DFT results

| Formula | Case | Theory | Remark | Substitution energy of In for Si (In referenced to gas-phase InH3 minus 3/2 H2, Si to solid Si) [eV] |
|---|---|---|---|---|
| substitutional In at the Si site 0.6 Å below the Co/Si-terminated CoSi(100) surface | structural relaxation displaces indium from the site | r2SCAN+rVV10 on rescaled rev-vdW-DF2 geometries | the same calculation in rev-vdW-DF2 missed its lab check on pure metals; the slab may have a lower magnetic state; the clean slab may be magnetic | -0.82 |